Computed values

Formula, Symmetry, Case, Theory, Remark, Result
orthorhombic Pd5Zr, Cmmm, -, r2SCAN meta-GGA, -, atomic volume 15.7 A^3/atom
tetragonal Pt2RuZn, P4/mmm, -, optB88-vdW, -, average DOS within approximately ±0.2 eV of the Fermi level 0.991 states/eV per atom; Fermi-surface average of vF 3.549 10⁵ m/s
trigonal C3Nb4Ta2, P-3m1, -, PET-OMAD-S (machine-learned potential), -, wavenumber of the lowest-lying optical phonon at the Brillouin zone centre (negative if imaginary) 35.98 1/cm
hexagonal FrScSe2, P63/mmc, -, SG4, -, Hill-averaged shear modulus GH 25.09 GPa; E_Hill 62.76 GPa; elastic constant C11 69.76 GPa; elastic constant C12 25.23 GPa; elastic constant C13 24.50 GPa
tetragonal BaIn2Lu, P4/mmm, -, DFT (PBEsol), without LO-TO splitting, highest-frequency Γ mode without LO–TO splitting 110 1/cm
tetragonal BeMgP4Si2, I-4, -, DFT-LDA, -, electron band mass 0.42 m₀
orthorhombic Cl6Fr2KTl3, Amm2, -, PET-MAD-S 1.6 (machine-learned potential), -, atomic volume 37.5 A^3/atom
orthorhombic C3V4, Cmmm, -, HSE06 hybrid DFT, doubtful: it includes the strain energy of another functional's geometry, formation energy per atom -0.64 eV per atom
tetragonal NiPdSn4, P4/mmm, -, HSE06 hybrid DFT, -, bulk modulus B 89 GPa
rhombohedral ordered Ga0.375Al0.625Sb, R3m, -, r²SCAN+rVV10, doubtful: it includes the strain energy of another functional's geometry, formation energy per atom -0.22 eV per atom
monoclinic barium trisulfide, C2/m, -, DFT-LDA, -, formation energy per atom -1.31 eV per atom
cubic GaNb6Rh, Pm-3, -, PET-OMat-S (machine-learned potential), -, bulk modulus B 168 GPa
monoclinic Mo2SSe2Te3W, Cm, -, DFT-LDA, -, calculated bandgap 0.83 eV
gamma-indium monoselenide, -, shear strain of +3% between the [1-100] and [0001] directions, PET-OMAD-S+D3(BJ) (machine-learned potential), -, strain energy per atom 1.202 meV/atom; shear component of the stress tensor 0.497 GPa
orthorhombic O3RhSr, Imma, -, r2SCAN meta-GGA, -, wavenumber of the lowest-lying optical phonon at the Brillouin zone centre (negative if imaginary) 96.44 1/cm
monoclinic Co2NiP6Si3, C2, ε_biax = +2.4% in the (010) plane, DFT-LDA, -, atomic volume 16.3 A^3/atom